First-principles data

## LiSr2Cu3Se4 in P21/m, monoclinic
r²SCAN+rVV10 results
density: 5.61 g/cm³
energy above competing phases: 34 meV/atom
cohesive energy: 4.07 eV/atom

## PbSb2O6-type SrSb2O6 in P-31m
r2SCAN results
density: 5.42 g/cm³
energy above competing phases: -104 meV/atom
cohesive energy: 4.74 eV/atom

## RbCl (rubidium chloride) in Pm-3m, cubic
r²SCAN+rVV10 results
density: 3.42 g/cm³
energy above competing phases: -357 meV/atom
cohesive energy: 3.35 eV/atom
observed: RbCl (Fm-3m): cohesive energy 151.6 kcal/mol; RbCl (cubic, Fm-3m): density 2.76 g/cm³ (298 K)